Computed values

Crystal; Symmetry; System; Theory; Remark; Result
Al2SbAs; P-4m2, #115; Mo-on-Al substitution (Mo_{Al}), an ordered alloy; DFT-HSE06; -; "ZPL (e⁻ capture at q = +1) 0.83 eV; relaxation energy for electron capture in charge state +1 0.23 eV; average phonon energy ⟨ħω⟩ for electron trapping at a defect of charge +1 24 meV; lower bound on the electron–phonon coupling strength (Huang–Rhys S) for electron capture at defect charge +1 9.5; configuration-coordinate crossing-point barrier for electron capture by the +1 charge state 0.38 eV; free-to-bound emission peak (radiative electron capture, initial q = +1) 0.60 eV"
amorphous Ga-Zn-O with Ga:Zn = 1:2; -; "O atom (bonded to 1 Ga and 2 Zn; 2.67 Å from the defect) at an O vacancy (charge +2; the missing O was bonded to 1 Ga and 2 Zn; nearest metals Zn at 2.3 Å, Zn at 2.6 Å, Ga at 2.9 Å, Zn at 3.1 Å and Zn at 3.1 Å)"; HSE06 on r2SCAN geometries; "such values missed their lab check; a learned potential made the glass"; NQCC C_Q for ¹⁷O -4.65 MHz
zero-bias MIM junction of FE Hf0.5Zr0.5O2(001) (Pca2_1) with W(110) on both sides; -; 8 cation planes thick, ordered alloy, bcc W strained to fit the film, abrupt single-domain model, polarization counted from cubic fluorite, with Nb in place of the metal of the electrode's first plane at its top interface, polarized toward the top interface; HSE06 band edges on the r2SCAN+rVV10 line-up; this method missed its lab check; "n-type Schottky barrier with polarisation pointing away from the interface 1.88 eV; electron Schottky barrier height with polarization pointing toward the interface 1.62 eV; EF − EV at the interface that the polarisation points away from 3.90 eV; φBp at the interface where P points from the film into the electrode 4.16 eV"
shorted ferroelectric capacitor with P4mm KNbO3(001) meeting the terminal Ru plane of RuAl(001) at both interfaces; -; 16 cation planes thick, ending in NbO2 below and KO above, CsCl-type RuAl strained to fit the film, abrupt single-domain model, polarized away from the top interface, planes counted from the interface that the polarization points away from; r2SCAN+rVV10; "not checked against measurements; the electrode is strained by up to 5.8%"; "average Bader charge of the cations in cation plane 13 0.83 e; average Bader charge of the cations in cation plane 14 2.84 e; average Bader charge of the cations in cation plane 15 0.83 e; average Bader charge of the cations in cation plane 16 2.37 e"
rhombohedral lanthanum aluminum oxide; R-3c, #167; N–vacancy complex (N_{O}–V_{Al}), in its lowest form at each charge; DFT-HSE06; "rough, as the host's stress is far from linear; the pair may not be bound; the supercell may bias an open shell's anisotropy; not checked against measurements"; "lowest eigenvalue of the elastic dipole tensor in charge state -3, with the Fermi level at the VBM (positive for lattice expansion) 10.3 eV; intermediate principal component of the defect elastic dipole in charge state -3, Fermi energy at the valence-band maximum, positive for a defect that expands the host 15.4 eV; maximum eigenvalue of the elastic dipole tensor Pij for q = -3 and EF = E_VBM (positive = expansive) 18.0 eV"
N vacancy plus O close to the interface between SiO2 and a polar face of Al0.25Ga0.75N; -; 1.3 Å into the Al0.25Ga0.75N from interface 1, the metal face, (0001), of Al0.25Ga0.75N against SiO2; DFT-HSE06; one site in one model; "total spin moment in charge state 0 1 μ_B; length of the shortest bond formed by the O atom, with Al, charge state 0 1.897 Å; IAO charge of the O atom, charge state 0 -0.75 e; largest atomic Hirshfeld spin population, on Ga, charge state 0 0.54 μ_B"
ZrN; Fm-3m; Os migration by the vacancy mechanism, on N's site, paired with a vacancy of N; DFT-r2SCAN; "not checked against measurements; activation energies built on it missed their lab check"; "barrier to long-range 3D migration 3.25 eV; highest saddle-point energy for solute jumps, relative to the most stable solute–vacancy pair 2.06 eV"
pseudomorphic Si0.5Ge0.5 on Si(001); -; "Ge atom (bonded to 2 Ge at 2.46 Å and 1 Si at 2.46 Å; 2.0 Å from the defect's centre; 6.5 Å into the Si0.5Ge0.5 from the interface) at a Ge vacancy (charge -1; spin moment 1 μB; 7.8 Å into the Si0.5Ge0.5 from the interface) in a stack"; DFT-HSE06; one small model of the interface; IAO-derived net atomic charge q(Ge) in the ground state -0.14 e
monoclinic zirconium oxide; -; N at an interstitial site (N_{i}), net spin 1 μB at charge +2 and 0 μB at charge +1; DD-r2SCAN; -; "configuration coordinate displacement ΔQ for the +2/+1 transition 3.00 amu^½ Å; maximum ionic displacement between the +2 and +1 charge states 0.44 Å"
protolytic equilibrium [Mg(C6H6O7)(H2O)3] ⇌ [Mg(C6H5O7)(H2O)3]⁻ + H⁺ in aqueous medium; -; ligand, in any protonation state: citrate; LC-ωPBE-D3(BJ)/SMD//B3LYP-D4 with no outer waters and a literature proton hydration energy; "the same calculation in ωB97M-V/SMD missed its lab check; the method's mean absolute error on like measurements is 4.1 log units"; acidity constant pK_a at 25 °C 6.2
amorphous HfO2 with a surface OH density of 6.7 nm⁻²; -; "band of the bend of OH bonded to two Hf (mixed with the antisymmetric Hf-O stretch of O bonded to two Hf; the 4th highest in wavenumber of 5 such; one mode per cell) at the reacting site before the step O-HfCl3* + H2O → O-HfCl2(OH)* + HCl (earlier: HfCl4 binds at O-H and loses Cl as HCl), 1.2 nm² cell"; DFT-PBEsol; "not checked against measurements; one small patch, and a learned potential made the glass"; absolute IR intensity A per cell (E-field perpendicular to the surface) 110 km/mol
nonpolar layered hexagonal AlN in which the layers are held flat, calcium substitutes for 6.25% of the cations and 2.08% of the nitrogen sites are left empty to compensate; -; stress-free, one quasi-random Al45Ca3N47 cell; r2SCAN+rVV10; not checked against measurements; "lattice constant a 3.334 Å; lattice constant c 4.187 Å"
ditantalum nitride (Ta2N); P-3m1, #164; isolated [0001] wire in vacuum, 0.46 nm in diameter,, 6 atoms per repeat, as Ta4N2, 300 K, current along the wire; PBEsol on rescaled r2SCAN geometries; not checked against measurements; "Sharvin conductance at a Fermi-level offset of -0.2 eV 1.03 G₀; Sharvin conductance at a Fermi-level offset of -0.1 eV 1.59 G₀; Sharvin conductance at a Fermi-level offset of +0.1 eV 1.61 G₀; Sharvin conductance at a Fermi-level offset of +0.2 eV 1.97 G₀"
interstitial H in amorphous In-Sn-Zn oxide (In:Sn:Zn = 4:1:1); -; Fermi level at the conduction band minimum, against ½H2; DFT-r2SCAN; "a learned potential made the glass; the activation energy is too high, to judge by measurements on In-Ga-Zn oxides"; sample-to-sample standard deviation of the sum of the lowest formation energy and the long-range migration barrier, charge state +1 0.11 eV
Rh(CH2CHCHCH2)Cp adsorbed on Rh(100); -; -; r2SCAN+rVV10//rev-vdW-DF2; "the same calculation in rev-vdW-DF2 missed its lab check on binding energies; an adsorbate's ring lies on the surface, and has nearly left its metal"; "ΔG of adsorption at 200 °C and a pressure of 10 Pa, harmonic adsorbate model -3.37 eV; ΔG of adsorption at 300 °C and a pressure of 10 Pa, harmonic adsorbate model -3.08 eV; ΔG of adsorption at 400 °C and a pressure of 10 Pa, harmonic adsorbate model -2.80 eV"
isolated Sb atom on a suspended pristine InSe monolayer; -; -; RPBE on r2SCAN+rVV10 geometries; "not checked against measurements; assumes that the spin changes freely"; penetration barrier through the sheet from the most stable site 1.41 eV
bare zinc-blende ZnS(110); -; "Br atom (bonded to Zn of the surface; accepting an H bond from S) of reacted HBr (split into Br (on Zn) and H (on S)), coverage 0.82 per nm²"; PBEsol ΔSCF on r2SCAN+rVV10 geometries; "its lab check passed, but had no case like this; other products may be lower"; Br 3d5/2 core-level binding energy (CLBE, from the surface's pre-adsorption vacuum level, aligned to one measured peak) 73.70 eV
α-aluminium oxide; -; Ge–Hf complex (Ge_{Al}–Hf_{Al}), charge -2, atom: Ge with 3 O at 2.04 Å and 1 Al at 2.46 Å, part of the defect; DFT-r2SCAN; -; net Bader charge on Ge in the ground state 0.23 e
clean Pt(111) surface; -; Cl atom (bonded to 3 Pt of the surface) of the adsorbed product of the step SiH2Cl2 → SiH2Cl* + Cl*, coverage 0.94 per nm²; PBEsol ΔSCF on r2SCAN+rVV10 geometries; "its lab check passed, but had no case like this; the program warned about the relaxation's electronic state; the product may have lower forms"; BE(Cl 2p3/2) relative to the Fermi edge with single-line experimental calibration 198.56 eV
iridium (Ir); Fm-3m, #225; decohesion at a (111) layer of interstitial nitrogen atoms, 3.91 N per nm² or 1 per 4 primitive cells of the plane, neutral cell, cut between atomic planes 2.22 Å apart, with N in the crystal before cleaving; DFT-r2SCAN; -; "q_Bader(N) -0.91 e; minimum N-Ir distance 1.877 Å; length increase ΔL perpendicular to the sheet 0.32 Å"
solid Cr(C5H5)(allyl)(CO)2; -; molecular crystal, space group P21/c, 8 formula units per primitive cell, an ordered model of a disordered crystal; r2SCAN+rVV10//rev-vdW-DF2; the same calculation in rev-vdW-DF2 missed its lab check on differences between like compounds; "electronic energy change on sublimation (no vibrational terms) 98.3 kJ/mol; subl. enthalpy (298 K) 92.5 kJ/mol"
aqueous oxidation of the Ge-H bond of GeH3-H by peracetic acid with HF; -; 3 further explicit waters, etchant at 1 mol/L, its parts already together, one-step oxidation; ωB97M-V/C-PCM//B3LYP-D4; "this method missed its lab check; probably too high, as this functional overestimates saddles with a long O-O bond"; ΔG‡ (separated-reactant reference), Ge-O and H-O formation with Ge-H and O-O rupture and H transfer, 25 °C 147.2 kJ/mol
interstitial Zn in amorphous ZrSiO4; -; mean over cells' lowest sites; PBEsol on r2SCAN geometries; "not checked against measurements; a learned potential made the glass"; (+2/0) level relative to the valence band maximum 2.92 eV
reaction AlH(N(CH3)3)* → Al(N(CH3)3)* + H* on Al-terminated D023-ZrAl3(110); -; -; harmonic transition-state theory on RPBE//rev-vdW-DF2; -; "log10 of the forward rate coefficient in s⁻¹ at 200 °C 9.5; log10 of the forward rate coefficient in s⁻¹ at 300 °C 10.1; log10 of the forward rate coefficient in s⁻¹ at 400 °C 10.5; log10 of the reverse reaction rate per site in s⁻¹ at unit coverages and 300 °C 9.0"